DFT results

formula; case; functional; remark; transition-state Si–Cl bond length for the bond being broken [Å]; TS imaginary mode frequency with a frozen slab (absolute value) [1/cm]; Q_ads^TS (Bader, net) [e]; ZPE correction to Ea,fwd [eV]
Si2Cl6* → SiCl2SiCl3* + Cl* step on Ni/Si-terminated NiSi(111) carrying 1.9 preadsorbed N,N'-dimethylacetamidinate (Me-amd) ligands per nm²; 1.54 nm² cell, Me-amd: N,N'-dimethylacetamidinate; rev-vdW-DF2; the search may have missed a lower arrangement of the layer; 2.17; 69; -0.47; -0.04
the reaction SiBrCl3* → SiBrCl2* + Cl* on Si-terminated ZrSi2(021) (axes c < a < b); -; rev-vdW-DF2; DFT didn't follow the whole path; 2.08; 83; -0.19; -0.02
the reaction SiCl2OCH(CH3)2* → SiClOCH(CH3)2* + Cl* on Si/Ti-terminated C54-TiSi2(131) (axes a < b < c); -; rev-vdW-DF2; -; 2.66; 84; -0.81; -0.01
step SiCl3* → SiCl2* + Cl* on Si-precovered CsCl-type RuSi(110) (Ru/Si termination, 14.4 Si nm⁻²); 0.97 nm² cell; rev-vdW-DF2; -; 2.45; 38; -0.54; -0.03